Computed values

According to r²SCAN+rVV10, from the optical spectrum, MgHf3S6 in C2/m has a plasma energy of the free electrons of 3.91 eV. At the r²SCANh level, magnesium phosphide in P-3m1 (remark: without LO-TO splitting) shows a top optical phonon of 347 cm-1. At the r2SCAN level, Ba6IrPt in R3 shows a logarithmic mean energy of the phonons that couple in r2SCAN of 5.8 meV and a product of λ and the phonons' mean square energy of 9 meV². At the r2SCAN level, Ba7HfTi6O21 in R3 shows a static permittivity of 44.0. According to r2SCAN, MoCr2C in Cmcm has a volume of 10.5 Å³/atom. At the HSE06 level, Ag9Ir13S24 in P-31m shows an energy of formation of -0.46 eV/atom. At the r2SCAN level, InGa5N6 in Pmc2_1 shows a bulk modulus of 185 GPa. According to Boltzmann equation in the hybrid HSE06, Gd2Ge2O7 in Fd-3m (temperature: 300) has a mean width of the phonons, as a share of their frequency, at 300 K by the Boltzmann equation in HSE06 of 2.45 % and a share of the lattice thermal conductivity that is tunnelling between modes at 300 K by the Boltzmann equation in HSE06 of 10.09 %. According to r2SCAN, Au4Cd3Zn in P4/mmm has an energy of formation of -0.21 eV/atom. According to r2SCAN, delafossite copper aluminum oxide in R-3m has a mean linear thermal expansion at 300 K in the full quasi-harmonic approximation by r2SCAN of 6.6 10⁻⁶/K, a share of the positive part of the expansion at 300 K that modes with a negative Grüneisen parameter cancel, by r2SCAN of 0.00 % and a ratio of the lattice thermal conductivity to the linear expansion at 300 K in r2SCAN of 9.43 MW/m. In the lab, it shows a linear thermal expansion coefficient of 11 10⁻⁶/K (delafossite, along a). At the r²SCAN+rVV10 level, NiSnO3 in R-3 shows a volume of 11.0 Å³/atom. At the phonons alone in r²SCAN, at 300 K level, SmPd5Ag4 in P-4m2 shows a mean free path of electrons at 300 K in r2SCAN of 35.3 nm.